First-principles data

Formula; Space group; Case; Functional; Remark; Result
TaMnNi6; P4/mmm; -; r2SCAN+rVV10; doubtful: it includes the strain energy of another functional's geometry; formation energy from the elements -0.27 eV/atom
InGaPSb; P3m1; tin on the indium site, with 25% tin; r2SCAN+D3(BJ); -; electronic DOS in a window of about ±0.4 eV centered on the Fermi energy 0.249 states/eV per atom
YSc2Ir3; P4/mmm; -; HSE; doubtful; electronic DOS in a window of about ±0.2 eV centered on the Fermi energy 0.175 states/eV per atom
Cu3Sn; P6_3/mmc; antimony on the copper site, 1/18 substitution; r²SCAN; doubtful; energy of substitution 1.91 eV
Fe2PtAl3; P4/mmm; -; GGA-PBEsol; -; "electronic DOS in a window of about ±0.4 eV centered on the Fermi energy 0.762 states/eV per atom; spin polarisation near the Fermi level -20.18 %; highest spin magnetic moment among all atomic sites 0.231 μB"
Sc4NiIn3; P4/mmm; neutral Sc vacancy (13-fold site), 32-atom cell, from the pure elements; r2SCAN+rVV10; doubtful: it includes the strain energy of another functional's geometry; ΔE_f 2.27 eV
PbSn2S2Se; Cmc2_1; (100) surface, 11.3 Å thin film; HISS; doubtful: it includes the strain energy of another functional's geometry; E_surf 0.05 J/m²
WS2O; P6/mmm; -; vdW-DF2; doubtful: it includes the strain energy of another functional's geometry; formation energy from the elements -0.98 eV/atom
NbCo2Al3; P4/mmm; (110) surface, 8.0 Å thin film; r²SCAN; -; "average nearest-neighbour interatomic distance 2.460 angstrom; distance between the top and bottom atomic planes of the slab 6.207 angstrom; smallest interatomic separation 2.362 angstrom"
SrPdAuGa2; Cmme; platinum on the palladium site, 1/6 substitution; GGA-PBEsol; -; "lattice parameter a 6.160 angstrom; lattice constant b 6.187 angstrom; lattice parameter c 10.59 angstrom; mean dopant–neighbour distance over the 4 closest atoms 2.507 angstrom; change in cell volume per atom -0.073 %"
La2AuAl7; P4mm; gallium on the aluminum site (site 2 of 5), 1/28 substitution; r²SCAN; -; "lattice parameter a 4.363 angstrom; lattice parameter c 11.01 angstrom; mean dopant–neighbour distance over the 5 closest atoms 2.601 angstrom; change in cell volume per atom -0.282 %"
SrAu2Cu; R-3m; (10-10) surface, 10.2 Å thin film; GGA-PBEsol; -; calculated band gap 0.00 eV
Zr6InAl; Pm-3; neutral In vacancy, 32-atom cell; r2SCAN+SOC; -; electronic DOS in a window of about ±0.4 eV centered on the Fermi energy 1.105 states/eV per atom
Ta8Ir; I4/mmm; (110) surface, 13.7 Å film; HSE; doubtful: it includes the strain energy of another functional's geometry; E_surf 2.91 J/m²
Y5AsSb4; I4/mmm; -; SevenNet-0 (machine-learned potential); -; "second-order elastic constant C44 13.41 GPa; ν_VRH 0.336; longitudinal wave velocity of the polycrystalline aggregate 4.013 km s⁻¹; transverse sound velocity v_t of the polycrystalline aggregate 1.995 km s⁻¹; Debye temperature from elastic constants 216.9 K"
SrRhGa3; I4mm; neutral Ga vacancy (5-fold site), 25-atom cell; rMS-RPBEl; -; electronic DOS in a window of about ±0.4 eV centered on the Fermi energy 0.525 states/eV per atom
TeSe2; R-3m; -; HSE06+D3; -; calculated smallest valence-to-conduction band gap at the same k-point 0.531 eV
Pt4Cu3; R3; neutral antisite platinum on the copper sublattice, 28-atom supercell, Cu-rich conditions; GGA-PBEsol; -; ΔE_f 0.36 eV
CuZn2P2O8; P-1; (001) surface, 6.1 Å thin film; PBEsol+DMFT; -; "largest long-lived d-shell local moment in the paramagnetic state 0.869 μB; largest instantaneous d-shell magnetic moment 0.942 μB"
In3Ga3SeTe5; Cm; lead on the gallium site (site 2 of 3), 1/9 substitution; rVV10; doubtful; energy of substitution 0.89 eV
Hf3ZrC4; P4/mmm; (110) surface, 6.9 Å thin film; r2SCAN+rVV10+SOC; doubtful: it includes the strain energy of another functional's geometry; E_surf 2.14 J/m²
Ba5Zn3Cd3; P-6m2; -; HSE; doubtful: it includes the strain energy of another functional's geometry; formation energy from the elements -0.21 eV/atom
Ca4PtAu; P4/mmm; -; PET-OMat-S (machine-learned potential); -; "polycrystalline shear modulus in the Voigt-Reuss-Hill approximation 15.60 GPa; E_VRH 41.36 GPa; second-order elastic constant C11 58.79 GPa; second-order elastic constant C12 40.71 GPa; second-order elastic constant C13 19.43 GPa; second-order elastic constant C33 78.23 GPa"
SrNiSi2; -; (11-20)-oriented film, ~10 Å thick, indexed on the ordered crystal's axes, outermost Ni replaced by Pt; HSEsol; -; calculated band gap 0.00 eV